As₂O₅ (P2₁2₁2₁, no. 19) / r2SCAN meta-GGA / strongest infrared line: 789 cm-1 / strongest infrared line's intensity: 847 km/mol / total infrared intensity: 5357 km/mol / highest polar longitudinal frequency: 968 cm-1